[HSE06 hybrid DFT] BaSrSi (space group F-43m, no. 216), neutral V_Sr center, 24-atom host supercell: net spin moment of the cell = 2 μB, largest spin moment on one atom = 0.113 μB
[r2SCAN meta-GGA] Sc5In2Al (100) (space group I4/mmm, no. 139), 4.5 Å thin film: mean distance to the nearest neighbour = 2.954 Å, distance between the film's outermost nuclei = 3.060 Å, shortest distance between two atoms = 2.754 Å
[HSE06 hybrid DFT] calcium nitride chloride (Ca2NCl) (space group P63/mmc, no. 194), (11-20) surface plane, 9.0 Å thin film: calculated smallest direct gap = 2.153 eV
[HSEsol+SOC] mercury(II) sulfide (HgS) (space group P42/mnm, no. 136), (001) surface plane, 12.5 Å thin film: calculated band gap = 1.23 eV; vs experiment: bulk HgS (α (trigonal)): band gap 2.0 eV
[r2SCAN0] Ca2PtO4 (space group Pbam), S substituting for O (next to 2 Pt), 1 in 16: calculated widest gap near the Fermi level = 3.421 eV, calculated gap between filled and empty levels = 3.421 eV
[r2SCAN meta-GGA] Mg2Cu3P (10-10) (space group P63/mmc, no. 194), 4.3 Å thin film (remark: doubtful): density of states within about 0.2 eV of the Fermi level = 0.160 states/eV per atom
[DFT-LDA] FePt4Ni4 (space group I4/mmm), (110) surface, 11.1 Å film (remark: doubtful: it includes the strain energy of another functional's geometry): surface energy = 2.38 J/m2
[PBEsol+DMFT] MgMnCr4Se8 (space group F-43m), neutral Mg interstitial, 28-atom cell: largest lasting moment of a d shell in the paramagnet = 4.705 μB, largest instantaneous moment of a d shell = 4.739 μB
[HSE06+D3(BJ)] Pt4Se5STe2 (space group P1, no. 1): calculated band gap = 0.00 eV
[r2SCAN+SOC] Ba3MgLa3Se8 (space group R-3m, no. 166), neutral V_Ba center, 30-atom host supercell: density of states within about 0.4 eV of the Fermi level = 0.001 states/eV per atom
[HSE06 hybrid DFT] LaHf2Ir2 (100) (space group I4/mmm, no. 139), 8.9 Å thin film: calculated band gap = 0.00 eV
[r2SCAN meta-GGA] LaRu2Si2N (space group I4/mmm, no. 139), Ge_Si center, 5.56% Ge substitution: density of states within about 0.4 eV of the Fermi level = 0.333 states/eV per atom
[r2SCAN meta-GGA] HfTi5Co4Li6 (space group Amm2, no. 38): energy of formation = 0.04 eV/atom
[r2SCAN meta-GGA] KCa2O6I (space group R3, no. 146), Sr_K center, 1-in-4 replacement: lattice constant a = 5.804 Å, lattice constant c = 15.32 Å, mean distance from the doped site to its 3 nearest neighbours = 2.421 Å, change in volume per atom = -0.081 %
[r2SCAN+D3(BJ)-ATM] RbSbS2 (space group P-1, no. 2), As_S center (site 4 of 4), 1-in-16 replacement: net spin moment of the cell = 1 μB
[r2SCAN meta-GGA] NaCu3ZrSe2S2 (space group Cmm2, no. 35) (remark: doubtful: the cell is unstable against strain in DFT): bulk modulus = 44 GPa
[N12] CoSi4 (space group P3121, no. 152), Fe_Co center, 1-in-6 replacement: density of states within about 0.4 eV of the Fermi level = 0.257 states/eV per atom
[DFT (PBEsol)] ordered InP0.2As0.8 (space group I4/mmm, no. 139): elastic constant C33 = 157.1 GPa, elastic constant C44 = 19.42 GPa, Poisson's ratio (Hill average) = 0.302, longitudinal speed of sound in a polycrystal = 4.172 km/s, transverse speed of sound in a polycrystal = 2.221 km/s, elastic Debye temperature = 263.2 K
[r2SCAN+rVV10] V4Mo3Co (space group P4/mmm, no. 123), W_Mo center (8-fold site), 1-in-12 replacement (remark: doubtful: it includes the strain energy of another functional's geometry): substitution energy = 0.10 eV
[PET-OMat-S (machine-learned potential)] Cs4RuO4 (space group I4/m), (001) surface, 11.8 Å film (remark: not the ground state): surface energy = 0.15 J/m2
[MS1] hexagonal molybdenum(IV) telluride, Y_Mo center, 1-in-8 replacement: calculated gap between filled and empty levels = 0.000 eV
[r2SCAN+D3(BJ)-ATM] Cu3Zn (space group I4/mmm), Cd substituting for Zn, 1 in 9: substitution energy = 0.69 eV
[HSE06 hybrid DFT] Ti2In2N (space group R-3m, no. 166), neutral O_i center, relative to the pure elements, supercell of 35 atoms (remark: doubtful: it includes the strain energy of another functional's geometry): defect formation energy = -2.52 eV
[r2SCAN meta-GGA] Ti6Zn7 (space group R-3m) (remark: doubtful): energy of formation = -0.26 eV/atom
[vdW-DF2] Zr2GaC (space group R3m), Li substituting for Ga, 1 in 7 (remark: doubtful: it includes the strain energy of another functional's geometry): substitution energy = 1.43 eV
[r2SCAN meta-GGA] InAl2Ga2BP6 (space group Cm, no. 8): volume = 19.7 Å³/atom
[r2SCAN meta-GGA] theta-aluminum(III) oxide (100) (space group C2/m, no. 12), 5.7 Å thin film: surface energy = 0.76 J/m2; vs experiment: Al2O3 (phase not stated): mean surface energy 0.9 J/m²
[r2SCAN meta-GGA] Zr5Al2Sb (space group Fmmm, no. 69), Pb_Sb center, 1-in-4 replacement: density of states within about 0.4 eV of the Fermi level = 1.064 states/eV per atom
[DFT-LDA] Fe3NiSi4 (space group R3, no. 146): density of states within about 0.4 eV of the Fermi level = 0.612 states/eV per atom, spin polarisation near the Fermi level = -39.99 %, largest spin moment on one atom = 0.699 μB
[DSH] Rb4CdZnSn2 (space group C2/m, no. 12): calculated widest gap near the Fermi level = 0.861 eV, calculated gap between filled and empty levels = 0.861 eV
[DFT (PBEsol)] Ru6Pt (11-20) (space group R-3m, no. 166), 5.4 Å thin film: work function = 4.79 eV
[MACE-MPA-0 (machine-learned potential)] SrRh2As2 (space group P21/c, no. 14) (remark: without LO-TO splitting): top optical phonon = 211 cm-1